Computed values

[r²SCAN] AlO6ScZn3 in R3m, at 300 K: cubic forces at classical thermal displacements percent of harmonic = 18, four phonon percent of heat carrying phonons scattering = 7, tunnelling percent of conductivity = 1